Sn substituting for In, with H added, near the a-HfO2/a-In2O3 interface, 3.0 Å into the a-In2O3 from interface 1 | TASK (remark: one site in one model; a metastable level in HSE06; the glass itself may hold the carrier; includes a wider rearrangement of the stack; the same calculation in HSE06 missed its lab check) | (+4/+3) charge transition level above the VBM of amorphous In2O3: 1.41 eV